We ran DFT (r2SCAN) on MoNi4Pd3 in I4/mmm and found that its reflectivity (450 nm) is 71 %, its reflectivity (550 nm) is 71 %, its reflectivity (633 nm) is 70 % and its reflectivity (650 nm) is 69 %.
We ran DFT (r2SCAN) on Sr2Mg3AlSn4 in P-4m2, No. 115 and found that its reflectivity (450 nm) is 60 %, its reflectivity (550 nm) is 50 %, its reflectivity (633 nm) is 48 % and its reflectivity (650 nm) is 48 %.
We ran DFT (r2SCAN) on CaLaCo4B4 in P4/mmm, No. 123 and found that its reflectivity (450 nm) is 37 %, its reflectivity (550 nm) is 42 %, its reflectivity (633 nm) is 47 % and its reflectivity (650 nm) is 48 %.
When La3PtGa10 in Pmmm, No. 47 is calculated with DFT (r2SCAN), the reflectivity (450 nm) is 52 %, the reflectivity (550 nm) is 53 %, the reflectivity (633 nm) is 56 % and the reflectivity (650 nm) is 56 %.
When Y2AgAu4Al3 in P-4m2, No. 115 is calculated with DFT (r2SCAN), the reflectivity (450 nm) is 36 %, the reflectivity (550 nm) is 61 %, the reflectivity (633 nm) is 74 % and the reflectivity (650 nm) is 74 %.
We ran r2SCAN+rVV10 on Ca2SnBi in P4/mmm and found that its reflectivity (450 nm) is 42 %, its reflectivity (550 nm) is 53 %, its reflectivity (633 nm) is 66 % and its reflectivity (650 nm) is 68 %.
We ran DFT (r2SCAN) on V2MoCr in P4/mmm and found that its reflectivity (450 nm) is 60 %, its reflectivity (550 nm) is 62 %, its reflectivity (633 nm) is 59 % and its reflectivity (650 nm) is 59 %.
We ran DFT (r2SCAN) on YGe in I41/amd and found that its reflectivity (450 nm) is 46 %, its reflectivity (550 nm) is 47 %, its reflectivity (633 nm) is 45 % and its reflectivity (650 nm) is 44 %.
We ran DFT (r2SCAN) on Zr2VAg in P4/mmm, No. 123 and found that its reflectivity (450 nm) is 50 %, its reflectivity (550 nm) is 50 %, its reflectivity (633 nm) is 55 % and its reflectivity (650 nm) is 56 %.
We ran DFT (r2SCAN) on Ca2PdCu in P21/m, No. 11 and found that its reflectivity (450 nm) is 46 %, its reflectivity (550 nm) is 57 %, its reflectivity (633 nm) is 63 % and its reflectivity (650 nm) is 62 %.
When BaMg5Au3 in Cmcm, No. 63 is calculated with DFT (r2SCAN), the reflectivity (450 nm) is 66 %, the reflectivity (550 nm) is 68 %, the reflectivity (633 nm) is 72 % and the reflectivity (650 nm) is 73 %.
When Y3Mg3Ni2 in C2/m, No. 12 is calculated with DFT (r2SCAN), the reflectivity (450 nm) is 55 %, the reflectivity (550 nm) is 55 %, the reflectivity (633 nm) is 53 % and the reflectivity (650 nm) is 53 %.
We ran DFT (r2SCAN) on ScNiSi2 in Immm, No. 71 and found that its reflectivity (450 nm) is 49 %, its reflectivity (550 nm) is 50 %, its reflectivity (633 nm) is 48 % and its reflectivity (650 nm) is 48 %.
When Hf2Zn3Al in P63/mmc is calculated with DFT (r2SCAN), the reflectivity (450 nm) is 46 %, the reflectivity (550 nm) is 50 %, the reflectivity (633 nm) is 52 % and the reflectivity (650 nm) is 52 %.
We ran DFT (r2SCAN) on SrIrPdGe2 in I-4m2, No. 119 and found that its reflectivity (450 nm) is 38 %, its reflectivity (550 nm) is 40 %, its reflectivity (633 nm) is 52 % and its reflectivity (650 nm) is 52 %.
We ran DFT (r2SCAN) on Mg6PtIn3 in Pnnm, No. 58 and found that its reflectivity (450 nm) is 76 %, its reflectivity (550 nm) is 76 %, its reflectivity (633 nm) is 79 % and its reflectivity (650 nm) is 80 %.